Calculated properties

We ran rev-vdW-DF2 on the orthorhombic PbTe2 (100) surface (space group Pnnm, #58) (9.2 Å thick layer) and found that its vacuum work function is 4.45 eV. When the tetragonal AgCoZr4 (110) surface (space group P4/mmm, #123) (6.8 Å thick layer) is calculated with HSE12s (remark: doubtful), the vacuum work function is 3.81 eV.